Simulation summary

crystal & system & theory & remark & result \\
\hline
TaN(001)/amorphous HfO₂/TaN(001) with an excess of 4.8 O atoms nm⁻² & Ta atom (bonded to 6 N at 2.16 to 2.37 Å and 2 Ta at 2.75 to 2.78 Å; 4.3 Å into the electrode from the electrode's outer plane) in a stack & LAK ΔSCF on r2SCAN geometries & atoms' shifts narrowly missed their lab check; one small model of the interface; the stack has a lower, rebuilt form & Ta 4f binding-energy shift from gaseous TaF₅ (Fermi-level reference for the solid, vacuum-level reference for the gas) -11.81 eV; shift in Ta 4f binding energy from its average over the electrode's interior tantalum atoms -0.03 eV \\
TaN(001)/amorphous SiO₂/TaN(001) with an excess of 4.0 O atoms nm⁻² & Ta atom (bonded to 6 N at 2.15 to 2.23 Å and 1 Ta at 2.73 Å; 2.3 Å into the electrode from the electrode's outer plane) in a stack & PBEsol ΔSCF on r2SCAN geometries & atoms' shifts narrowly missed their lab check; one small model of the interface & Ta 4f binding-energy shift from gaseous TaF₅ (Fermi-level reference for the solid, vacuum-level reference for the gas) -11.56 eV; shift in Ta 4f binding energy from its average over the electrode's interior tantalum atoms -0.21 eV; initial-state contribution to the Ta 4f core-level shift relative to the mean line inside the electrode -0.24 eV; core-hole screening contribution to the Ta 4f binding energy shift from the average line position inside the electrode 0.03 eV \\